Within r2SCAN+rVV10 with HSE06 band edges, a LaSn3(110)/cubic La2O3(110) stack (remark: this method failed a lab check: a barrier's change between two metals on one substrate) is found to have an electron barrier height of 1.32 eV and a hole barrier height of 3.59 eV.
Within r2SCAN+rVV10, the LiNbO3(11−20)/Pd(111) interface (remark: this method failed a lab check: a work of adhesion's change between two substrates) is found to have a work of separation of 1.07 J/m2, an interfacial work of adhesion (bounded above by 2γ of the metal) of 1.07 J/m2 and an equilibrium contact angle of 116 °.
a RbNdS2(0001)/Cu2ZnSiS4(010) stack was studied in r2SCAN+rVV10 with HSE06 band edges (remark: 4f levels left out), where its barrier height for holes going from RbNdS2 to Cu2ZnSiS4 equals 2.43 eV and its barrier height for electrons going from Cu2ZnSiS4 to RbNdS2 equals 2.81 eV.
Within r2SCAN with HSE06 band edges, Tl3Ba on amorphous Al2O3 (remark: a learned potential made the glass; doubtful) is found to have a hole barrier height of 4.926 eV.
Within r2SCAN+rVV10, a WSe2(0001)/SnSe2(0001) stack (remark: this method missed its lab check) is found to have a barrier height for holes going from WSe2 to SnSe2 of 0.84 eV and a barrier height for electrons going from SnSe2 to WSe2 of 1.01 eV.
a TmN(100)/MoO3(100) stack was studied in r2SCAN+rVV10 with HSE06 band edges (remark: 4f levels left out), where its barrier height for holes going from TmN to MoO3 equals 2.77 eV and its barrier height for electrons going from MoO3 to TmN equals 0.51 eV.
Within r2SCAN+rVV10, the Fe(110)/cubic C(110) interface is found to have a shortest film–substrate distance of 2.05 Å.
a TiN(100)/RbSmO2(0001) stack was studied in r2SCAN+rVV10 with HSE06 band edges (remark: this method failed a lab check: a barrier's change between two metals on one substrate; 4f levels left out), where its electron barrier height equals 4.16 eV and its hole barrier height equals 0.73 eV.
Within r²SCAN, an YGa6 contact on InGaP2(110) is found to have an interfacial energy σ of -0.58 J/m2.
F-43m BP(110) on Pnma Zr3N4(100) was studied in r2SCAN+rVV10, where its work of separation equals 1.44 J/m2, its shortest film–substrate distance equals 1.53 Å and its dipole-induced potential shift at the interface equals 1.35 eV.
the TaNi3(010)/cubic HfO2(111) interface was studied in r2SCAN+rVV10, where its shortest film–substrate distance equals 2.03 Å and its dipole-induced potential shift at the interface equals 0.18 eV.
Within r2SCAN+rVV10 with dielectric-dependent hybrid r2SCAN band edges, F-43m BeTe(110) on I-42d ZnSiAs2(110), fit 3 (remark: this method missed its lab check) is found to have a barrier height for holes going from BeTe to ZnSiAs2 of -0.24 eV and a barrier height for electrons going from ZnSiAs2 to BeTe of 0.71 eV.
Within r2SCAN+rVV10, the δ-NbN(100)/Ag3PO4(100) interface is found to have a shortest film–substrate distance of 2.06 Å and a dipole-induced potential shift at the interface of -2.17 eV.
a NaSb0.25Ta0.75O3/KSb0.25Ta0.75O3 heterostructure on a (001) KSb0.25Ta0.75O3 substrate was studied in a dielectric-dependent hybrid+SOC, where its barrier height for holes going from NaSb0.25Ta0.75O3 to KSb0.25Ta0.75O3 equals 0.066 eV, its theoretical energy gap of NaSb0.25Ta0.75O3 equals 4.296 eV and its theoretical energy gap of KSb0.25Ta0.75O3 equals 4.124 eV.
Within r2SCAN+rVV10, a ZnSnAs2(101)/CdSnP2(101) stack, fit 3 (remark: not checked against measurements) is found to have a barrier height for holes going from ZnSnAs2 to CdSnP2 of 0.40 eV and a barrier height for electrons going from CdSnP2 to ZnSnAs2 of -0.16 eV.
Within r2SCAN+rVV10, the baddeleyite-type ZrO2(−111)/Zn(0001) interface is found to have a metal–substrate distance of 2.26 Å.
Within r2SCAN+rVV10 with HSE06 band edges, a SrBi2O4(100)/MgO(100) stack is found to have a barrier height for holes going from SrBi2O4 to MgO of 0.63 eV and a barrier height for electrons going from MgO to SrBi2O4 of -2.53 eV.
a ScB2 contact on BAs(001) was studied in r2SCAN with HSE06 band edges (remark: this method failed its lab check), where its electron barrier height equals 0.99 eV and its hole barrier height equals 0.77 eV.
the NdBO3(100)/CaCO3(10-14) interface was studied in r2SCAN+rVV10, where its work of separation equals 1.30 J/m2, its shortest film–substrate distance equals 2.29 Å and its dipole-induced potential shift at the interface equals 0.17 eV.
Within r2SCAN+rVV10 with HSE06 band edges, P63/mmc MoSe2(0001) on F-43m InP(110) is found to have a barrier height for holes going from MoSe2 to InP of 0.10 eV and a barrier height for electrons going from InP to MoSe2 of 0.12 eV.
Within r2SCAN with HSE06 band edges, a Sn contact on N-terminated diamond(100) (remark: this method failed its lab check) is found to have an electron barrier height of 3.36 eV and a hole barrier height of 1.94 eV.
Fm-3m BaF2(111) on Fm-3m Tl2PtCl6(111) was studied in r2SCAN+rVV10 with HSE06 band edges, where its barrier height for holes going from BaF2 to Tl2PtCl6 equals -1.65 eV and its barrier height for electrons going from Tl2PtCl6 to BaF2 equals 4.63 eV.
Within r2SCAN+rVV10, the TaC(110)/Bi(0001) interface is found to have a work of separation of 1.37 J/m2, an equilibrium contact angle of 0 ° and a metal–substrate distance of 2.37 Å.
Pm-3m Ca3PN(110) on F-43m AlAs(110) was studied in r2SCAN+rVV10 with HSE06 band edges, where its barrier height for holes going from Ca3PN to AlAs equals 1.44 eV and its barrier height for electrons going from AlAs to Ca3PN equals 1.08 eV.
F-43m InP(100) on Fm-3m CaSe(100) was studied in r2SCAN+rVV10, where its work of separation equals 0.88 J/m2, its shortest film–substrate distance equals 2.94 Å and its dipole-induced potential shift at the interface equals 1.04 eV.
Within r2SCAN with hybrid band edges, an amorphous Ge0.5Ta0.5O1.37N0.59/4H-SiC gate stack (remark: a learned potential made the glass) is found to have a hole injection barrier of 1.223 eV.
a KNb0.25Ta0.75O3/SrHfO3 heterostructure on a (001) SrHfO3 substrate was studied in a dielectric-dependent hybrid+SOC, where its barrier height for holes going from KNb0.25Ta0.75O3 to SrHfO3 equals 0.594 eV, its theoretical energy gap of KNb0.25Ta0.75O3 equals 3.248 eV and its theoretical energy gap of SrHfO3 equals 6.437 eV.
Within r2SCAN+rVV10, the Sr2Ru3O10(110)/NaI(100) interface (remark: this method failed a lab check: work of separation) is found to have a work of separation of 0.46 J/m2.
an AlP0.5As0.5/In0.5625Ga0.4375As0.375P0.625 heterostructure on a (001) GaAs substrate was studied in HSE06+SOC, where its barrier height for electrons going from AlP0.5As0.5 to In0.5625Ga0.4375As0.375P0.625 equals -0.001 eV, its barrier height for holes going from AlP0.5As0.5 to In0.5625Ga0.4375As0.375P0.625 equals -0.556 eV, its theoretical energy gap of AlP0.5As0.5 equals 1.923 eV and its theoretical energy gap of In0.5625Ga0.4375As0.375P0.625 equals 1.367 eV.
crystalline AlW in contact with amorphous Al2O3, with 2 interfacial O atoms per nm² was studied in r²SCAN (remark: a learned potential made the glass; this method failed its lab check), where its effective work function equals 4.118 eV.
the WSi2(110)/Bi2Te3(0001) interface was studied in r2SCAN+rVV10 (remark: this method failed a lab check: work of separation), where its work of separation equals 1.38 J/m2.
I-42d ZnSnP2(110) on I-42d MgSiAs2(110) was studied in r2SCAN+rVV10 (remark: this method missed its lab check), where its barrier height for holes going from ZnSnP2 to MgSiAs2 equals 0.26 eV and its barrier height for electrons going from MgSiAs2 to ZnSnP2 equals 0.10 eV.